DFT results

With r²SCAN (CP2K, on a learned potential's structure), we obtain for a (10-15) ruthenium grain boundary in its second structural form with one S atom each on the spacious and tight substitutional sites a specific resistance of 0.8218 fΩ m².

With PET-MAD (a learned potential), we obtain for F migration along O-Si⁴⁺-O in a-SiO2 (charge state -1, model E, site 31, Si-O-Si angles 120° and 120°) a formation energy (references: atom in bulk crystalline Si, host with the same charge) of 1.29 eV and an activation energy for migration of 1.59 eV.